DFT results

| Formula | System | Functional | Remark | Mean cation-only coordination number of N | Average N bond length [Å] | Mean N Bader charge [e] | Minimum N–N separation [Å] | Nearest oxygen vacancy–nitrogen distance [Å] | Mean change of the bond vectors well away from the dopants [Å] |
|---|---|---|---|---|---|---|---|---|---|
| free-standing (001) slab of antipolar orthorhombic (Pbca) ZrO₂ with 6 cation layers | indexed on a 10.1 × 5.3 × 5.1 Å cell, bare, doped with 2 N for O and 1 O vacancy per 53 Å² cell, dopants in the outermost cation layer | r2SCAN+rVV10 | not checked against measurements; includes a lasting rearrangement of the host | 4 | 2.155 | -1.68 | 5.17 | 2.08 | 0.02 |